{"compound": "Cr3SeI6Br", "space_group": "P3m1, trigonal", "method": "r2SCAN+U+rVV10", "m*_DOS (electrons) [m_e]": 2.3, "effective density of states for electrons at T = 300 K [cm^-3]": 8.9e+19, "separation between the lowest conduction band and the next one of the same spin [eV]": 0.03, "energy separation to the opposite-spin conduction band minimum [eV]": 1.67, "hole effective mass [m_e]": 1.8, "mdh* [m_e]": 3.3}
{"compound": "BaMgS2", "space_group": "P21/c", "method": "r2SCAN+rVV10", "m*_DOS (electrons) [m_e]": 2.0, "effective density of states for electrons at T = 300 K [cm^-3]": 7.1e+19, "energy separation to the next conduction band [eV]": 0.00, "hole effective mass [m_e]": 0.79, "mdh* [m_e]": 1.9, "valence-band effective DOS at 300 K [cm^-3]": 6.8e+19}
{"compound": "NaLa2InSe4", "space_group": "P2/m", "method": "r2SCAN+rVV10", "m*_DOS (electrons) [m_e]": 1.1, "effective density of states for electrons at T = 300 K [cm^-3]": 2.8e+19, "energy separation to the next conduction band [eV]": 0.05, "hole effective mass [m_e]": 0.33, "mdh* [m_e]": 0.33, "valence-band effective DOS at 300 K [cm^-3]": 4.7e+18}
{"compound": "cesium magnesium cadmium arsenide CsMgCd3As3", "space_group": "Pmm2, orthorhombic", "method": "r2SCAN+rVV10", "m*_DOS (electrons) [m_e]": 0.14, "effective density of states for electrons at T = 300 K [cm^-3]": 1.3e+18, "energy separation to the next conduction band [eV]": 0.18, "hole effective mass [m_e]": 0.96, "mdh* [m_e]": 1.3, "valence-band effective DOS at 300 K [cm^-3]": 3.8e+19}
{"compound": "indium aluminum iridium oxide InAlIrO6", "space_group": "P-31c, trigonal", "method": "DFT-r2SCAN", "m*_DOS (electrons) [m_e]": 5.5, "effective density of states for electrons at T = 300 K [cm^-3]": 3.2e+20, "separation between the lowest conduction band and the next one of the same spin [eV]": 0.00, "hole effective mass [m_e]": 3.5, "mdh* [m_e]": 4.9, "valence-band effective DOS at 300 K [cm^-3]": 2.7e+20}
{"compound": "cesium thallium iron fluoride Cs2TlFeF6", "space_group": "Fm-3m, cubic", "method": "r2SCAN+U", "m*_DOS (electrons) [m_e]": 45, "effective density of states for electrons at T = 300 K [cm^-3]": 7.7e+21, "separation between the lowest conduction band and the next one of the same spin [eV]": 0.00, "hole effective mass [m_e]": 1.2, "mdh* [m_e]": 2.4, "valence-band effective DOS at 300 K [cm^-3]": 9.2e+19}
{"compound": "silver magnesium aluminum telluride AgMg2AlTe4", "space_group": "I-42m, tetragonal", "method": "r2SCAN+rVV10", "m*_DOS (electrons) [m_e]": 0.18, "effective density of states for electrons at T = 300 K [cm^-3]": 1.9e+18, "energy separation to the next conduction band [eV]": 0.25, "hole effective mass [m_e]": 0.97, "mdh* [m_e]": 1.2, "valence-band effective DOS at 300 K [cm^-3]": 3.4e+19}
{"compound": "CaUO2(SeO3)2", "space_group": "P-1", "method": "DFT-r2SCAN", "m*_DOS (electrons) [m_e]": 34, "effective density of states for electrons at T = 300 K [cm^-3]": 4.9e+21, "energy separation to the next conduction band [eV]": 0.05, "hole effective mass [m_e]": 7.9, "mdh* [m_e]": 9.2, "valence-band effective DOS at 300 K [cm^-3]": 7e+20}